[rVV10] InAlS3 (C2/m): formation energy per atom = -0.87 eV per atom